Simulation summary

At the r²SCAN level, substitutional palladium on the iridium site (site 1 of 2) in HfIr<sub>2</sub>Si<sub>4</sub>Ti in Pm (substitution level 1/8) shows a density of states within about 0.4 eV of the Fermi level of 0.453 states/eV per atom.
According to GGA-PBEsol, Hg substituting for Al (site 1 of 6) in Pt3NiAl6 in P3m1 (4.17% Hg) has a density of states within about 0.4 eV of the Fermi level of 0.225 states/eV per atom.